First-principles data

compound & space group & system & method & remark & surface energy [J/m2] \\
\hline
YHfNi & P4/nmm & (101) surface, 14.6 Å film & hybrid DFT (HSE06) & doubtful: it includes the strain energy of another functional's geometry & 1.7 \\
BiSnIn(100) slab & I4mm, #107 & film thickness 3.6 Å & SOGGA & doubtful: it includes the strain energy of another functional's geometry & 0.5 \\
Pd2Te(001) slab & I4/mmm, #139 & film thickness 16.5 Å & DFT (r2SCAN) & - & 1.1 \\
L12 Pt3Ti(311) slab & Pm-3m, #221 & film thickness 4.7 Å & PET-MAD-S 1.6 (machine-learned potential) & - & 2.1 \\
Ag3PTe4(100) slab & Pmn21, #31 & film thickness 4.3 Å & DFT (r2SCAN) & - & 0.4 \\
Sn4NiPd(101) slab & P4/mmm, #123 & film thickness 14.6 Å & hybrid DFT (HSE06) & doubtful: it includes the strain energy of another functional's geometry & 0.6 \\
Sc5SbSe5(100) slab & C2/m, #12 & film thickness 17.3 Å & MACE-MPA-0 (machine-learned potential) & - & 1.1 \\
HfSeTe(001) slab & F-43m, #216 & film thickness 10.9 Å & MS-PBEl & doubtful: it includes the strain energy of another functional's geometry & 0.3 \\
ordered Ta0.8Nb0.2(001) slab & I4/m, #87 & film thickness 8.2 Å & r2SCAN+SOC & doubtful: it includes the strain energy of another functional's geometry & 2.6 \\
CdRb2F2Cl2(100) slab & I4/mmm, #139 & film thickness 9.1 Å & DFT (r2SCAN) & - & 0.3 \\
RaAs2O6 & P-31m & (10-11) surface, 7.0 Å film & DFT (r2SCAN) & - & 0.4 \\
Sr2CuFeO3S & P4/nmm & (100) surface, 9.6 Å film & SevenNet-0 (machine-learned potential) & - & 0.7 \\
Ge3O4(010) slab & Pbam, #55 & film thickness 12.5 Å & DFT (PBEsol) & - & 0.4 \\
ordered Cd0.8Hg0.2Se(11-20) slab & R3m, #160 & film thickness 8.6 Å & MACE-MPA-0+D3(BJ) (machine-learned potential) & - & 0.4 \\
AuSb(001) slab & Pnma, #62 & film thickness 11.2 Å & MS-PBEl & doubtful: it includes the strain energy of another functional's geometry & 0.3 \\
Zr2N2S(11-20) slab & P-3m1, #164 & film thickness 7.2 Å & DFT (PBEsol) & - & 1.7 \\